DFT results

Task: estimate the r2SCAN+D3(BJ) result for HfS2 (P-3m1) (on the lattice of HfSe2).
Answer: isotropic shear modulus μ (Hill approximation) 17.99 GPa, modulus of elasticity (Hill average) 40.16 GPa, stiffness matrix element C11 119.4 GPa, stiffness matrix element C12 14.57 GPa and stiffness matrix element C13 -2.50 GPa

Q: What does PET-OMat-S (machine-learned potential) give for YFeB (P4/nmm)?
A: The isotropic shear modulus μ (Hill approximation) is 47.43 GPa, the modulus of elasticity (Hill average) is 115.6 GPa, the stiffness matrix element C11 is 124.6 GPa, the stiffness matrix element C12 is 25.11 GPa, the stiffness matrix element C13 is 57.06 GPa and the stiffness matrix element C33 is 89.97 GPa.

Q: What does MACE-MPA-0 (machine-learned potential) give for Li2HgSiSe3Te (P1, no. 1) (ordered, space group P1, 50% unlike pairs)?
A: The isotropic shear modulus μ (Hill approximation) is 12.02 GPa, the modulus of elasticity (Hill average) is 31.34 GPa, the highest Gamma-point phonon wavenumber of the calculated cell is 419.7 cm⁻¹, the energy relative to the Cm ordering is -0.607 meV/atom, the isotropic Poisson ratio (VRH) is 0.304 and the v_L (polycrystal) is 3.003 km s⁻¹.

Q: What does PET-MAD-S 1.6 (machine-learned potential) give for Sr2SH2 (P-3m1, no. 164)?
A: The isotropic shear modulus μ (Hill approximation) is 35.12 GPa, the modulus of elasticity (Hill average) is 83.68 GPa, the stiffness matrix element C11 is 89.35 GPa, the stiffness matrix element C12 is 21.14 GPa, the stiffness matrix element C13 is 23.89 GPa and the stiffness matrix element C33 is 89.98 GPa.

Task: estimate the MACE-MPA-0 (machine-learned potential) result for HfFeSi (P4/nmm, no. 129).
Answer: isotropic shear modulus μ (Hill approximation) 63.90 GPa, modulus of elasticity (Hill average) 168.1 GPa, stiffness matrix element C11 206.7 GPa, stiffness matrix element C12 81.82 GPa, stiffness matrix element C13 151.3 GPa and stiffness matrix element C33 248.9 GPa

Q: What does MACE-MPA-0 (machine-learned potential) give for Co2FeAl4 (I4mm, no. 107)?
A: The isotropic shear modulus μ (Hill approximation) is 36.12 GPa, the modulus of elasticity (Hill average) is 97.45 GPa and the isotropic Poisson ratio (VRH) is 0.349.

Q: What does PET-OMat-S (machine-learned potential) give for CaPd3Ge (Imma, no. 74) (lattice fixed to that of BaPd3Ge)?
A: The isotropic shear modulus μ (Hill approximation) is 19.24 GPa, the modulus of elasticity (Hill average) is 48.81 GPa, the isotropic Poisson ratio (VRH) is 0.269, the v_L (polycrystal) is 3.087 km s⁻¹, the speed of sound (shear waves, polycrystal) is 1.736 km s⁻¹ and the Debye temperature from elastic constants is 203.8 K.

Task: estimate the MACE-MPA-0+D3(BJ) (machine-learned potential) result for KFeO3 (R-3, no. 148).
Answer: isotropic shear modulus μ (Hill approximation) 26.02 GPa, modulus of elasticity (Hill average) 66.72 GPa, isotropic Poisson ratio (VRH) 0.282, v_L (polycrystal) 5.077 km s⁻¹, speed of sound (shear waves, polycrystal) 2.797 km s⁻¹ and Debye temperature from elastic constants 382.6 K

Q: What does PET-OMat-S (machine-learned potential) give for CaCu2AsSb (P3m1)?
A: The isotropic shear modulus μ (Hill approximation) is 18.06 GPa, the modulus of elasticity (Hill average) is 48.86 GPa, the stiffness matrix element C11 is 84.35 GPa, the stiffness matrix element C12 is 46.30 GPa, the stiffness matrix element C13 is 41.85 GPa and the stiffness matrix element C33 is 70.96 GPa.

Q: What does PET-OMAD-S (machine-learned potential) give for PbZnSSe (P2/m)?
A: The isotropic shear modulus μ (Hill approximation) is 25.82 GPa, the modulus of elasticity (Hill average) is 67.63 GPa, the isotropic Poisson ratio (VRH) is 0.309, the v_L (polycrystal) is 3.641 km s⁻¹, the speed of sound (shear waves, polycrystal) is 1.913 km s⁻¹ and the Debye temperature from elastic constants is 225.4 K.

Task: estimate the PET-OMat-S (machine-learned potential) result for CoPt6Ni5 (Immm, no. 71).
Answer: isotropic shear modulus μ (Hill approximation) 88.18 GPa, modulus of elasticity (Hill average) 231.5 GPa, isotropic Poisson ratio (VRH) 0.312, v_L (polycrystal) 4.524 km s⁻¹, speed of sound (shear waves, polycrystal) 2.363 km s⁻¹ and Debye temperature from elastic constants 331.8 K

Task: estimate the PBEsol result for CaSnCl6 (R-3, no. 148).
Answer: isotropic shear modulus μ (Hill approximation) 12.18 GPa, modulus of elasticity (Hill average) 30.52 GPa, stiffness matrix element C11 33.50 GPa, stiffness matrix element C12 7.94 GPa and stiffness matrix element C13 16.22 GPa

Task: estimate the PET-OMat-S (machine-learned potential) result for MgCoPb (P4/nmm, no. 129).
Answer: isotropic shear modulus μ (Hill approximation) 13.82 GPa, modulus of elasticity (Hill average) 38.11 GPa, stiffness matrix element C11 103.0 GPa, stiffness matrix element C12 19.75 GPa, stiffness matrix element C13 28.06 GPa and stiffness matrix element C33 114.0 GPa

Task: estimate the PET-OMat-S (machine-learned potential) result for Cu3Co2PtNi2 (Fmmm, no. 69).
Answer: isotropic shear modulus μ (Hill approximation) 69.32 GPa, modulus of elasticity (Hill average) 183.4 GPa, isotropic Poisson ratio (VRH) 0.323, v_L (polycrystal) 4.953 km s⁻¹, speed of sound (shear waves, polycrystal) 2.532 km s⁻¹ and Debye temperature from elastic constants 369.7 K

Task: estimate the PBEsol result for Ba4SrCdN2Bi2 (Cmmm).
Answer: isotropic shear modulus μ (Hill approximation) 31.29 GPa, modulus of elasticity (Hill average) 76.01 GPa, isotropic Poisson ratio (VRH) 0.215, v_L (polycrystal) 3.591 km s⁻¹, speed of sound (shear waves, polycrystal) 2.164 km s⁻¹ and Debye temperature from elastic constants 230.0 K

Task: estimate the PET-OMat-S (machine-learned potential) result for In4BNSb4 (R3m).
Answer: isotropic shear modulus μ (Hill approximation) 14.88 GPa, modulus of elasticity (Hill average) 40.04 GPa, stiffness matrix element C11 52.69 GPa, stiffness matrix element C12 30.66 GPa, stiffness matrix element C13 35.57 GPa and stiffness matrix element C33 99.69 GPa

Task: estimate the MACE-MPA-0 (machine-learned potential) result for ZrPt6Al (P4/mmm, no. 123).
Answer: isotropic shear modulus μ (Hill approximation) 87.17 GPa, modulus of elasticity (Hill average) 232.8 GPa, stiffness matrix element C11 321.2 GPa, stiffness matrix element C12 193.5 GPa, stiffness matrix element C13 192.1 GPa and stiffness matrix element C33 319.4 GPa

Q: What does SevenNet-l3i5 (machine-learned potential) give for YLuAu4O8 (I-4, no. 82)?
A: The isotropic shear modulus μ (Hill approximation) is 46.91 GPa, the modulus of elasticity (Hill average) is 127.4 GPa, the stiffness matrix element C11 is 218.3 GPa, the stiffness matrix element C12 is 109.1 GPa, the stiffness matrix element C13 is 114.4 GPa and the stiffness matrix element C33 is 237.8 GPa.

Q: What does PET-OMat-S (machine-learned potential) give for NbGe7C8 (P3m1)?
A: The isotropic shear modulus μ (Hill approximation) is 108.9 GPa, the modulus of elasticity (Hill average) is 267.3 GPa, the stiffness matrix element C11 is 337.7 GPa, the stiffness matrix element C12 is 86.93 GPa, the stiffness matrix element C13 is 60.03 GPa and the stiffness matrix element C33 is 380.3 GPa.

Task: estimate the PET-OMAD-S (machine-learned potential) result for AuNbN2 (R-3m, no. 166).
Answer: isotropic shear modulus μ (Hill approximation) 55.96 GPa, modulus of elasticity (Hill average) 153.9 GPa, stiffness matrix element C11 293.4 GPa, stiffness matrix element C12 110.0 GPa, stiffness matrix element C13 154.4 GPa and stiffness matrix element C33 499.0 GPa

Q: What does PET-OMat-S (machine-learned potential) give for Ag2SiS3 (Cc)?
A: The isotropic shear modulus μ (Hill approximation) is 15.31 GPa, the modulus of elasticity (Hill average) is 41.83 GPa, the isotropic Poisson ratio (VRH) is 0.366, the v_L (polycrystal) is 4.094 km s⁻¹, the speed of sound (shear waves, polycrystal) is 1.879 km s⁻¹ and the Debye temperature from elastic constants is 226.0 K.

Q: What does r2SCAN give for BaPbHgO2Br2 (Cm, no. 8)?
A: The isotropic shear modulus μ (Hill approximation) is 14.89 GPa, the modulus of elasticity (Hill average) is 38.91 GPa, the isotropic Poisson ratio (VRH) is 0.307, the v_L (polycrystal) is 2.778 km s⁻¹ and the speed of sound (shear waves, polycrystal) is 1.467 km s⁻¹.

Task: estimate the SevenNet-l3i5 (machine-learned potential) result for GaIn3N3As (P3m1, no. 156).
Answer: isotropic shear modulus μ (Hill approximation) 19.91 GPa, modulus of elasticity (Hill average) 55.52 GPa, stiffness matrix element C11 107.6 GPa, stiffness matrix element C12 55.14 GPa, stiffness matrix element C13 86.11 GPa and stiffness matrix element C33 171.1 GPa

Q: What does rVV10 give for COTe (R3m, no. 160)?
A: The isotropic shear modulus μ (Hill approximation) is 5.03 GPa, the modulus of elasticity (Hill average) is 12.72 GPa, the stiffness matrix element C11 is 12.66 GPa, the stiffness matrix element C12 is 5.00 GPa and the stiffness matrix element C13 is 2.83 GPa.

Task: estimate the PET-OMAD-S (machine-learned potential) result for Zn8S5Se2Te (P3m1, no. 156).
Answer: isotropic shear modulus μ (Hill approximation) 30.47 GPa, modulus of elasticity (Hill average) 79.45 GPa, stiffness matrix element C11 110.4 GPa, stiffness matrix element C12 51.79 GPa, stiffness matrix element C13 39.02 GPa and stiffness matrix element C33 127.1 GPa

Task: estimate the PET-OMat-S (machine-learned potential) result for Ru2CuAl4 (I4/mmm, no. 139).
Answer: isotropic shear modulus μ (Hill approximation) 47.51 GPa, modulus of elasticity (Hill average) 127.1 GPa, stiffness matrix element C11 166.6 GPa, stiffness matrix element C12 155.3 GPa, stiffness matrix element C13 72.33 GPa and stiffness matrix element C33 238.3 GPa

Task: estimate the SevenNet-0+D3(BJ) (machine-learned potential) result for LaLu2TaO7 (Cmcm, no. 63).
Answer: isotropic shear modulus μ (Hill approximation) 84.73 GPa, modulus of elasticity (Hill average) 216.7 GPa, isotropic Poisson ratio (VRH) 0.279, v_L (polycrystal) 5.568 km s⁻¹, speed of sound (shear waves, polycrystal) 3.083 km s⁻¹ and Debye temperature from elastic constants 432.3 K

Q: What does PET-OMAD-S+D3(BJ) (machine-learned potential) give for HfSn3S6Se2 (P3m1, no. 156)?
A: The isotropic shear modulus μ (Hill approximation) is 26.21 GPa, the modulus of elasticity (Hill average) is 65.65 GPa, the stiffness matrix element C11 is 128.5 GPa, the stiffness matrix element C12 is 37.92 GPa, the stiffness matrix element C13 is 20.41 GPa and the stiffness matrix element C33 is 43.77 GPa.

Q: What does MACE-MPA-0 (machine-learned potential) give for In2CuVS4 (Amm2, no. 38) (remark: doubtful: it relaxed to a cell whose proportions differ from the given one's by over 8%)?
A: The isotropic shear modulus μ (Hill approximation) is 6.85 GPa, the modulus of elasticity (Hill average) is 19.61 GPa, the isotropic Poisson ratio (VRH) is 0.431, the v_L (polycrystal) is 3.639 km s⁻¹, the speed of sound (shear waves, polycrystal) is 1.268 km s⁻¹ and the Debye temperature from elastic constants is 150.9 K.

Q: What does PET-MAD-S 1.6 (machine-learned potential) give for Pd8Ge (I4/mmm, no. 139)?
A: The isotropic shear modulus μ (Hill approximation) is 28.89 GPa, the modulus of elasticity (Hill average) is 81.82 GPa, the stiffness matrix element C11 is 233.2 GPa, the stiffness matrix element C12 is 105.4 GPa, the stiffness matrix element C13 is 152.2 GPa and the stiffness matrix element C33 is 180.1 GPa.

Task: estimate the PET-MAD-S 1.6 (machine-learned potential) result for Y5Cu4Ga (P4/mmm, no. 123).
Answer: isotropic shear modulus μ (Hill approximation) 31.75 GPa, modulus of elasticity (Hill average) 82.43 GPa, stiffness matrix element C11 109.6 GPa, stiffness matrix element C12 45.95 GPa, stiffness matrix element C13 48.05 GPa and stiffness matrix element C33 109.2 GPa

Task: estimate the PET-OMAD-S (machine-learned potential) result for Zr4Ag (C2/m, no. 12).
Answer: isotropic shear modulus μ (Hill approximation) 26.18 GPa, modulus of elasticity (Hill average) 71.83 GPa, isotropic Poisson ratio (VRH) 0.372, v_L (polycrystal) 4.156 km s⁻¹, speed of sound (shear waves, polycrystal) 1.877 km s⁻¹ and Debye temperature from elastic constants 227.9 K